Simulation summary

According to r2SCAN+rVV10, ZrTiTe4 in P2/m has a mean atomic volume of 29.1 Å^3/atom.

At the HSEsol level, Hg3Cd8ZnS12 in P1 shows a total magnetic moment per atom of 0.00 Bohr magnetons per atom.

At the DFT-r2SCAN level, BaCu$_{9}$Ga$_{4}$ in No. 140 shows a density ρ of 7.94 g cm⁻³, an energy relative to competing phases of -4 meV atom⁻¹, an E$_{coh}$ of 3.65 eV/atom and an electronic density of states at the Fermi level N(E$_{F}$) of 0.45 per eV per atom.

According to B3LYP, Cu$_{15}$AuAl$_{16}$Se$_{24}$S$_{8}$ in No. 1 has a calculated E$_{g}$ of 2.56 eV.